Computed values

With BEEF-vdW, we obtain for KLaI4 (space group P4/mmm) a mean atomic volume of 45.2 Å³/atom.
With PBEsol, we obtain for ordered AmOBr0.5Cl0.5 (space group P4mm) (under biaxial strain of +3% in the (100) plane) (remark: doubtful) an electronic density of states near the Fermi level (within about 0.2 eV) of 1.643 states/eV per atom and a spin polarization ratio near the Fermi energy of 100 %.
With LDA, we obtain for Co2Pt2NiAl (space group C2/m) (spins parallel) a mean atomic volume of 12.2 Å³/atom.
Calculations on MgY3Al2 (space group P4/mmm) with PET-MAD-S 1.6 (machine-learned potential) (remark: without LO-TO splitting) yield a top zone-centre optical mode of 236 cm^-1.
Calculations on RbFeGaF6 (space group P312) with mTASK yield a magnetic moment of 0.44 μ_B/atom.
Calculations on NaInGeS4 (space group I-4) with PBEsol yield a bulk modulus K of 22 GPa.
With HSE06, we obtain for RbVBr6 (space group F-43m) (under uniaxial strain of +3% in the [001] direction) a computed direct gap Eg,dir of 1.301 eV.
Calculations on ordered Sn0.8Ge0.2Te (space group I4/mmm) (+3% strain along [001], no Poisson relaxation) with HSE06 yield a computed band gap of 0.34 eV.
Calculations on InAg2SnBi (space group C2/m) with HSE06 yield a computed band gap of 0.00 eV.
With LDA (VWN), we obtain for TiVInC (space group P6_3mc) an electronic density of states near the Fermi level (within about 0.2 eV) of 0.609 states/eV per atom.
With HSE06, we obtain for Rh4Fe (space group R-3m) a magnetic moment of 0.94 μ_B/atom.
With rVV10, we obtain for C13H6F4O4S (space group P212121) a GH of 5.89 GPa, a Young's modulus E in the Hill approximation of 15.59 GPa and a Poisson's ratio (Voigt–Reuss–Hill average) of 0.323.